Simulation summary

With r²SCAN, we obtain for Zr4Zn (space group I4/m, #87) an energy of formation of -0.05 eV/atom.
With r²SCAN+U, we obtain for SrAgCu2F8 (space group I-4, #82) an energy of formation of -2.23 eV/atom.
With r²SCAN, we obtain for Rh4PtB2 (space group Ima2, #46) an energy of formation of -0.20 eV/atom.
Calculations on Bi2MgO5 (space group Pbca, #61) with r²SCAN yield an energy of formation of -1.54 eV/atom.
With r²SCAN, we obtain for La2Ni4PdSi3 (space group P-4m2, #115) an energy of formation of -0.67 eV/atom.
With r²SCAN+rVV10, we obtain for TlAmSe2 (space group R-3m, #166) an energy of formation of -1.35 eV/atom.
With r²SCAN+rVV10, we obtain for K3AgPu2S6 (space group C2/m, #12) an energy of formation of -1.53 eV/atom.
With r²SCAN+rVV10, we obtain for GdSeBr (space group Pmmn, #59) an energy of formation of -2.13 eV/atom.
Calculations on TiTeSe (space group C2/m, #12) with r²SCAN+rVV10 yield an energy of formation of -1.07 eV/atom.
With r²SCAN+rVV10, we obtain for C14H13N5O5 (space group P-1) an energy of formation of -0.17 eV/atom.
Calculations on C32H37BrO5 (space group P1, #1) with r²SCAN+rVV10 yield an energy of formation of -0.16 eV/atom.
With r²SCAN, we obtain for RhIrCu (space group P4/nmm, #129) an energy of formation of 0.00 eV/atom.
With r²SCAN, we obtain for ScMgRhGa (space group F-43m) an energy of formation of -0.61 eV/atom.
With r²SCAN, we obtain for La2Ru5Si4 (space group Fmmm, #69) an energy of formation of -0.82 eV/atom.
With r²SCAN+rVV10, we obtain for Ca5Bi2 (space group C2/c, #15) an energy of formation of -0.71 eV/atom.
With r²SCAN+rVV10, we obtain for SnGe4Te5 (space group Immm, #71) an energy of formation of -0.06 eV/atom.
Calculations on Zr4CoAl (space group I422) with r²SCAN yield an energy of formation of -0.19 eV/atom.
Calculations on Rb2SiTe2Se (space group C2/m, #12) with r²SCAN+rVV10 yield an energy of formation of -0.91 eV/atom.
Calculations on CeCuGe (space group P63/mmc, #194) with r²SCAN yield an energy of formation of -0.70 eV/atom.
With r²SCAN, we obtain for CrPd4 (space group I4/m) an energy of formation of -0.12 eV/atom.
With r²SCAN, we obtain for Cu2SiSe4 (space group I-42m, #121) an energy of formation of -0.29 eV/atom.
With r²SCAN, we obtain for NbVCo3 (space group P-1) an energy of formation of -0.03 eV/atom.
Calculations on La2TaVN5 (space group P21, #4) with r²SCAN yield an energy of formation of -1.47 eV/atom.
With r²SCAN, we obtain for Li2YReN4 (space group C2, #5) an energy of formation of -0.91 eV/atom.
With r²SCAN, we obtain for Ba3RhAg (space group P21/m, #11) an energy of formation of -0.18 eV/atom.
Calculations on Ir8PdZnB6 (space group Pmmm, #47) with r²SCAN yield an energy of formation of -0.25 eV/atom.
With r²SCAN, we obtain for CaMgAg (space group P-62m) an energy of formation of -0.26 eV/atom.
With r²SCAN+rVV10, we obtain for C11H20Cl3GaN2 (space group P-1, #2) an energy of formation of -0.29 eV/atom.
With r²SCAN, we obtain for Rh4Cu15Au (space group P4/mmm, #123) an energy of formation of 0.02 eV/atom.
With r²SCAN, we obtain for CsSe2IO8 (space group C2/m, #12) an energy of formation of -0.78 eV/atom.
Calculations on Li2AcPuSe4 (space group P2/m, #10) with r²SCAN+rVV10 yield an energy of formation of -1.82 eV/atom.
Calculations on Na3In3CrBr8 (space group C2/m) with r²SCAN+U+rVV10 yield an energy of formation of -1.15 eV/atom.